Calculated properties

At the HSE06 on r2SCAN geometries level, a Zn atom (bonded to 4 O; 2.76 Å from the defect) at interstitial H (charge +1; as a hydroxyl; nearest metals Zn at 2.3 Å, In at 2.5 Å, Zn at 2.6 Å, Ga at 2.6 Å and Zn at 2.8 Å) in InGaZnO4 (amorphous) (remark: such values missed their lab check; a learned potential made the glass; the sign means little, as η is near 1) shows a QCC C_Q for Zn-67 of -19.4 MHz.